Within r2SCAN, the NbRh (001) surface (P2/m) is found to have a work function φ of 4.5 eV.
Li4Pd2Sn (P1) was studied in r2SCAN+rVV10, where its shear elastic modulus equals 25 GPa and its Young's modulus E equals 66 GPa.